Calculated properties

| formula | space group | system | method | remark | result |
|---|---|---|---|---|---|
| reaction AlH3(N(CH3)3)* → AlH2(N(CH3)3)* + H* on Al-terminated Al3Ta(110) precovered with 8.6 CH3O per nm² | - | periodic surface cell of 1.4 square nanometres | r2SCAN+rVV10//rev-vdW-DF2 | the same calculation in rev-vdW-DF2 missed its lab check on clean surfaces' barriers; the layer has a lower arrangement that the search missed; the surface itself rearranges; the layer rearranges into a higher form than its reference, and a lower one may exist; only an estimate, as no saddle converged; it binds differently on the clean surface; the clean surface's value is doubtful | energy of the transition state less that on the clean surface, both relative to the gas 1.78 eV |
| amorphous multicomponent oxide with In, Ga and Zn cations in a mole ratio of 1:2:1 | - | In atom (with a share of the trapped electrons; neighbours O at 2.13, 2.19 and 2.25 Å; nearest metal Ga at 2.88 Å; 2.83 Å from the defect) at interstitial H (charge -1; as a hydroxyl; nearest metals Ga at 2.4 Å, Ga at 2.4 Å, In at 2.8 Å, Ga at 2.9 Å and Ga at 3.0 Å) | HSE06 on r2SCAN geometries | such values missed their lab check, which had only other elements; a learned potential made the glass; it may ionize in a larger cell; metals trap two of the electrons, and in HSE06 such forms are almost never as stable as charge +1; includes a lasting rearrangement of the glass | quadrupole coupling C_Q of ¹¹⁵In -387 MHz; field-gradient asymmetry η 0.17 |
| Al | Fm-3m | randomly placed Ag atoms on Al sites, 5.8 per 100 lattice sites | LDA on PBEsol geometries | - | density of states at the Fermi level 0.38 states/(eV atom) |
| monoclinic HfO₂ | P2₁/c | N_O-In_Hf associate, charge -1, spin 1/2, on the O site with 3 Hf at a mean 2.08 Å, about C1 symmetry, nucleus: O with 4 Hf at 2.14 to 2.26 Å, 2.99 Å from the atom with the most spin | r2SCAN on HSE06 geometries | this charge is never the stable one; the sign means little, as η is near 1 | quadrupole coupling eQVzz/h of ¹⁷O -0.73 MHz |
| NiSi | Pnma | MnP-type phase, cell edges b < a < c, uniaxial strain ⊥ (001), laterally clamped | DFT-PBEsol | the structure may change to another form before the highest stress; not well converged with the k-mesh, so an early peak may not be real; past the first instability in r2SCAN | true tensile stress (at 33% tensile strain) 31.2 GPa; true tensile stress (at 34.3% tensile strain) 32.1 GPa; true tensile stress (at 36% tensile strain) 31.1 GPa; true tensile stress (at 36.8% tensile strain) 30.2 GPa; true tensile stress (at 37.5% tensile strain) 15.4 GPa; true tensile stress (at 39% tensile strain) 16.4 GPa |
| Pd(111) (clean surface) | - | surface Pd atom (bonded to 9 Pd, and to N of the adsorbate; 0.2 Å above the adsorbate-free surface's top heavy atom) beside reacted NF3 (split into F2N (on Pd) and F (on Pd)), areal coverage of 0.95 per square nanometer | PBEsol ΔSCF on r2SCAN+rVV10 geometries | its lab check passed, but had no case like this; other products may be lower | core-level Pd 3d5/2 binding energy (from the Fermi level, calibrated to one measured line) 336.08 eV; core-level Pd 3d5/2 binding-energy shift (relative to the substrate's own line) 0.99 eV |
| amorphous Ga-Zn oxide (Ga:Zn = 5:1) | - | Ga atom (neighbours O at 1.80, 1.82 and 1.83 Å; H at 1.58 Å; nearest metal Ga at 3.06 Å; 1.58 Å from the defect) at an O vacancy with one H 4.0 Å away (charge +1; as H on metal; the missing O was bonded to 3 Ga; the metals nearest to the vacant site are Ga at 1.7 Å, Ga at 2.1 Å, Ga at 2.4 Å, Ga at 3.0 Å and Ga at 3.4 Å) | DFT-r2SCAN | such values missed their lab check; a learned potential made the glass; includes a lasting rearrangement of the glass | quadrupole coupling C_Q of ⁷¹Ga 11.8 MHz; field-gradient asymmetry η 0.50 |
| zinc-blende GaP | F-43m | Mg on Ga's site next to a vacancy of Ga, in its lowest form at each charge | DFT-r2SCAN | not checked against measurements | lowest principal value of the elastic dipole (positive if it expands the crystal) (charge -2, Fermi level at the valence band top) -22.5 eV; middle principal value of the elastic dipole (positive if it expands the crystal) (charge -2, Fermi level at the valence band top) -0.1 eV; highest principal value of the elastic dipole (positive if it expands the crystal) (charge -2, Fermi level at the valence band top) 1.0 eV |
| amorphous In2O3 | - | In atom (bonded to 5 O; 2.66 Å from the defect) at interstitial H (charge -1; as a hydroxyl; nearest metals In at 2.3 Å, In at 2.6 Å, In at 2.7 Å, In at 2.9 Å and In at 3.0 Å) | HSE06 on r2SCAN geometries | such values missed their lab check, which had only other elements; a learned potential made the glass; metals trap two of the electrons, and in HSE06 such forms are almost never as stable as charge +1; includes a lasting rearrangement of the glass | quadrupole coupling C_Q of ¹¹⁵In -279 MHz |
| amorphous Ga2O3 | - | O atom (bonded to 3 Ga at 1.87 to 1.91 Å) (the lower in coupling of 2 such), defect-free, quenched sample 7 | r2SCAN with semicore states | such values missed their lab check; a learned potential made the glass | quadrupole coupling C_Q of ¹⁷O 6.29 MHz |
| initially bare TiN(100), then modified (N replaced by 3 Cl: 1.4 per nm²) | - | recoil ejection of TiCl from the surface, kick along the outward normal to the group TiCl as a whole with ligands that it shared with its neighbours, which has 4 Ti-N and 3 Cl-Ti bonds to the surface and whose Ti lies 2.53 Å below the highest atom, 0.71 nm² cell at 0 K, one trajectory after a recoil of 9.946 eV | r2SCAN molecular dynamics | - | angle of its flight from the normal (as the TiCl3 comes clear) 40 degrees; kinetic energy of its lateral motion (as the TiCl3 comes clear) 0.35 eV; kinetic energy of its rotation and vibration (as the TiCl3 comes clear) 2.27 eV; kinetic energy of the slab (as the TiCl3 comes clear) 0.46 eV; largest displacement in the slab (as the TiCl3 comes clear) 0.27 Å |
| amorphous In-Ga-O with In:Ga = 1:5 | - | Ga atom (bonded to 4 O at 1.82 to 1.88 Å) (the higher in coupling of 2 such), defect-free quenched configuration #5 | r2SCAN with semicore states | such values missed their lab check; a learned potential made the glass | quadrupole coupling C_Q of ⁷¹Ga 16.3 MHz |